Calculated properties

1. calcite-type GaBO3, element: B: r2SCAN, initial state alone mean initial-state estimate of the B 1s binding energy 186.25 eV, range of the initial-state estimates of B 1s over the sites 0.00 eV